{"compound": "F14 Ga3 Na5", "space_group": "P2₁/c", "method": "r2SCAN", "heat of formation [eV/atom]": -3.00}
{"compound": "Ce4 Ge6 Mg5", "space_group": "Cmc2₁", "method": "r2SCAN", "heat of formation [eV/atom]": -0.69}
{"compound": "Al2 Ga1 I8 K1", "space_group": "P-3", "method": "r²SCAN+rVV10", "heat of formation [eV/atom]": -0.83}
{"compound": "Na2DyHoTe4", "space_group": "P2/m", "method": "r²SCAN+rVV10", "heat of formation [eV/atom]": -1.56}